Computed values

According to PBEsol, TiCoIr [Imma] has a ΔEf of -0.45 eV/atom.
According to PBE, Li2HfN2 [P-3m1] (remark: doubtful) has a static εr of 33.9.
At the MACE-MPA-0 (machine-learned potential) level, a free-standing 2D crystal of GeSSe (-1.5% biaxial strain in its plane) shows a frequency of the lowest Γ-point optical mode (negative values denote imaginary frequencies) of 128.0 cm-1.
According to MACE-MPA-0 (machine-learned potential), magnesium germanium nitride [P6̄m2, #187] has a ΔEf of -0.26 eV/atom.
According to PET-OMAD-S (machine-learned potential), the tantalum niobium carbide TaNbC [P3m1, #156] has an average volume per atom of 13.7 Å3/atom.
According to PBEsol, Zr4WC5 [R-3m] (+2.4% uniaxial strain along [0001], other dimensions held) has a mean NN distance of 2.299 Å, a minimum distance from W to its nearest neighbors of 2.228 Å and a longest W bond length in the first coordination shell of 2.228 Å.
According to GW (G0W0 from PBE), MgH₄O₂Cl₂ [C2/m, #12] (+1.12% shear strain between [001] and [010]) has a theoretical electronic band gap of 8.34 eV.
At the GW (G0W0 from PBE) level, Zn₄SSe₂Te [P3m1, #156] (+2.4% biaxial strain in the (0001) plane) shows a theoretical min. direct gap of 1.243 eV.
According to SevenNet-0 (machine-learned potential), In2PAs [P3m1] (remark: without LO-TO splitting) has a top zone-centre optical mode of 308 cm-1.
At the LDA level, ordered ReS₀.₅Se₁.₅ [P3m1, #156] shows an average volume per atom of 17.9 Å3/atom.
According to PBEsol, beta′-AgZn has an incompressibility of 114 GPa.
According to PBEsol, the strontium titanium niobium oxide Sr₂TiNbO₆ [P4/mmm, #123] (+0.8% biaxial strain in the (100) plane) has an average DOS within approximately ±0.2 eV of the Fermi level of 0.211 states/eV per atom, an energy difference ΔE with respect to the unstrained lattice of 1.590 meV atom⁻¹ and an avg. in-plane stress (+ = tension) of 2.688 GPa.
According to non-SCC DFTB (tight binding), C [Fd-3m] (-3% uniaxial strain along [001]) has a frequency of the lowest Γ-point optical mode (negative values denote imaginary frequencies) of 1403 cm-1.
At the PET-OMat-S (machine-learned potential) level, the scandium niobium germanide ScNbGe₄ [I422, #97] shows a ΔEf of -0.16 eV/atom.
According to LDA, the hafnium ruthenium iridium oxide HfRu₂IrO₈ [C2/m, #12] (+2.4% uniaxial strain along [100], other dimensions held) has an average DOS within approximately ±0.4 eV of the Fermi level of 0.676 states/eV per atom.
At the WC level, rutile molybdenum dioxide shows a theoretical electronic band gap of 0.00 eV.